Computed values

Crystal, Case, Theory, Remark, Result
regular Zn–O bond near the interface between amorphous InGaZn4O7 and amorphous HfO2 on top of it, "0.2 Å into the amorphous HfO2 from interface 1, total charge 0, reaction: among the atoms of Zn-O + H2O, a step that breaks O-Hf and O-H and forms Ga-O, Zn-O, Zn-O, O-Hf and O-H", HISS, one path at one site in one model; an end point may not be fully relaxed; not checked against measurements, EIS relative to neutral site + H2O(g) -0.08 eV
regular Si–O bond near the interface between amorphous InGaZnO4 and amorphous SiO2 on top of it, "0.1 Å into the amorphous InGaZnO4 from interface 2, total charge 0, reaction: Si-O + H2O → Si-OH + H-O", HSE06, one path at one site in one model; not checked against measurements, EIS relative to neutral site + H2O(g) 0.50 eV; relative energy of the transition state (zero: separated neutral site and H2O gas molecule) 2.01 eV
an O vacancy near the interface of SiO2 on the polar faces of GaN, "6.1 Å into the amorphous SiO2 from interface 1, the Ga face, (0001), of GaN against SiO2, total charge 0, reaction: Si-Si + H2O → Si-OH + H-Si", HISS, one path at one site in one model; may include a change elsewhere in the stack; not checked against measurements, "EIS relative to neutral site + H2O(g) -0.02 eV; relative energy of the transition state (zero: separated neutral site and H2O gas molecule) 0.90 eV; final-state energy on the reaction path, measured from the unreacted neutral site and isolated H2O -2.87 eV"
an O vacancy near the interface of orthorhombic Hf0.5Zr0.5O2(100) on amorphous SiO2, "5.0 Å into the amorphous SiO2 from interface 1, total charge 0, reaction: Si-Si + H2O → Si-OH + H-Si", r2SCAN+rVV10, one path at one site in one model; may include a change elsewhere in the stack; the start differs between HSE06 and r2SCAN; not checked against measurements, EIS relative to neutral site + H2O(g) -0.57 eV
a regular Si-O bond near the interface of SiO2 on Si0.75Ge0.25(001) strained to Si, "0.6 Å into the Si0.75Ge0.25 from interface 1, total charge 0, reaction: Si-O + H2O → Si-OH + H-O", HISS, one path at one site in one model; not checked against measurements, EIS relative to neutral site + H2O(g) 0.13 eV; relative energy of the transition state (zero: separated neutral site and H2O gas molecule) 1.84 eV
O vacancy near the interface of monoclinic HfO2(001) on amorphous SiO2, "6.0 Å into the amorphous SiO2 from interface 1, total charge 0, reaction: Si-Si + H2O → Si-OH + H-Si", HSE06, one path at one site in one model; may include a change elsewhere in the stack; not checked against measurements, "EIS relative to neutral site + H2O(g) -0.02 eV; relative energy of the transition state (zero: separated neutral site and H2O gas molecule) 1.88 eV; final-state energy on the reaction path, measured from the unreacted neutral site and isolated H2O -0.55 eV"
a regular Si-N bond near the interface of nitrided SiO2 on Si(001), "1.5 Å into the amorphous SiO2 from interface 1, total charge 0, reaction: Si-N + H2O → Si-OH + H-N", HSE06, one path at one site in one model; not checked against measurements, "EIS relative to neutral site + H2O(g) 0.70 eV; relative energy of the transition state (zero: separated neutral site and H2O gas molecule) 1.94 eV; final-state energy on the reaction path, measured from the unreacted neutral site and isolated H2O 0.93 eV"
regular As-As bond near the Al2O3/As-terminated GaAs(001) interface, "1.0 Å into the GaAs from interface 1, the upper As-terminated (001) face of GaAs against Al2O3, total charge 0, reaction: As-As + H2O → As-OH + H-As", HISS, one path at one site in one model; an end point may not be fully relaxed; not checked against measurements, "EIS relative to neutral site + H2O(g) -0.42 eV; relative energy of the transition state (zero: separated neutral site and H2O gas molecule) 1.62 eV; final-state energy on the reaction path, measured from the unreacted neutral site and isolated H2O 0.93 eV"